DFT results

A neutral O interstitial in RaB2PbO6 (R-3) (40-atom cell) was studied in PBEsol, where its net spin moment of the cell equals 2 μB and its largest spin moment on one atom equals 0.685 μB.
PdPt$_5$Te$_{12}$ (C2/m) was studied in rev-vdW-DF2, where its density of states within about 0.4 eV of the Fermi level equals 0.347 states/eV per atom.
Within r²SCAN, ZnCd$_5$SeTe$_5$ (Cm) is found to have a calculated widest gap near the Fermi level of 0.903 eV and a calculated gap between filled and empty levels of 0.903 eV.
Within r²SCAN, Ni$_5$PdPtFe (Pmmm) is found to have a density of states within about 0.4 eV of the Fermi level of 0.883 states/eV per atom, a spin polarisation near the Fermi level of -65.16 % and a largest spin moment on one atom of 3.273 μB.
Cu$_5$Au (Cmmm) was studied in rMS-RPBEl (remark: doubtful: it includes the strain energy of another functional's geometry), where its energy of formation equals -0.04 eV per atom.
Within LDA, a neutral Se vacancy (V$_\text{Se}$) (site 4 of 5) in Sn$_2$Ti$_2$SSe$_7$ (P1) (36-atom cell, from the pure elements) (remark: doubtful: it includes the strain energy of another functional's geometry) is found to have a defect formation energy of 0.57 eV.
wolframite-type gallium orthotantalate(0 1 0) (P2/c) (16.7 Å film) was studied in HSE06, where its electron affinity equals 3.70 eV.
Ti$_3$Br$_2$Cl$_4$ (P1) was studied in rev-vdW-DF2 (remark: doubtful: it relaxed to a cell whose proportions differ from the given one's by over 8%), where its energy of formation equals -1.62 eV per atom.
A substitutional Mo impurity at the vanadium site (Mo$_\text{V}$) in nickel orthovanadate (Cmce) (1 in 4) was studied in PBEsol+U (remark: doubtful), where its net spin moment of the cell equals 11 μB and its largest spin moment on one atom equals 1.777 μB.
Within PBEsol, Zn on a lattice site (Zn$_\text{Ti}$) in α-titanium (1 in 36) is found to have a density of states within about 0.4 eV of the Fermi level of 1.246 states/eV per atom.
Within HSE06, a neutral Ca vacancy (V$_\text{Ca}$) in PtCuCaGe$_2$ (I$\bar{4}$m2) (25-atom cell, from the pure elements) (remark: doubtful: it includes the strain energy of another functional's geometry) is found to have a defect formation energy of 3.51 eV.
Ni$_8$PtCo$_4$(0 0 1) (C2/m) (10.2 Å film) was studied in PET-OMat-S (machine-learned potential), where its surface energy equals 2.72 J/m².
Ir$_2$Mg$_2$Si (C2/m) was studied in PBEsol, where its density of states within about 0.4 eV of the Fermi level equals 0.419 states/eV per atom.
Within LDA, Bi$_2$Sr$_3$BaS (I4mm) is found to have a volume of 36.6 Å³ per atom.
Al$_2$Sr$_4$Ge$_2$AsP (Pm) was studied in PBEsol, where its energy of formation equals -0.71 eV per atom.
Within PBEsol, a neutral Rh vacancy (V$_\text{Rh}$) in PtRh$_4$ (I4/m) (30-atom cell) is found to have a density of states within about 0.4 eV of the Fermi level of 1.424 states/eV per atom.
Within HSE06, TaVGe (P-62m) is found to have a density of states within about 0.4 eV of the Fermi level of 0.174 states/eV per atom, a spin polarisation near the Fermi level of -17.32 % and a largest spin moment on one atom of 1.669 μB.
Ga3NPAs (Imm2) was studied in AM05 (remark: doubtful: it includes the strain energy of another functional's geometry), where its energy of formation equals -0.24 eV per atom.
Within r²SCAN, a substitutional Sr impurity at the Mg site (Sr$_\text{Mg}$) in IrMgBa$_2$O$_6$ (Fm$\bar{3}$m) (1 in 4) (remark: not the ground state; doubtful: the cells may be in different spin or electronic states, so their differences needn't come from the stated change) is found to have a net spin moment of the cell of 8.68 μB.
Within r²SCAN, a (10$\bar{1}$0)-cut slab of BiAu (about 12 Å thick, with Sn for the outermost Bi) (remark: doubtful) is found to have a work function of 4.39 eV.
Within HISS, a (100)-cut slab of SrBa$_2$S$_3$ (about 11 Å thick ({110} on the underlying cubic axes), with Ra for the outermost Ba) is found to have a calculated smallest direct gap of 2.965 eV.
Within r2SCAN+D3(BJ)+SOC, a neutral Au vacancy (V$_\text{Au}$) in SnAu$_2$Ti (P4/mmm) (32-atom cell) is found to have a density of states within about 0.4 eV of the Fermi level of 0.674 states/eV per atom.
Within PBEsol, a neutral La self-interstitial (La$_\text{i}$) in Rh$_2$LaP$_2$ (P3$_2$21) (30-atom cell) is found to have a density of states within about 0.4 eV of the Fermi level of 0.491 states/eV per atom.
A neutral I vacancy (V$_\text{I}$) (3-fold site) in BeRbI$_3$ (C2/m) (30-atom cell, from the pure elements) was studied in HSE06 (remark: doubtful: it includes the strain energy of another functional's geometry), where its defect formation energy equals 2.92 eV.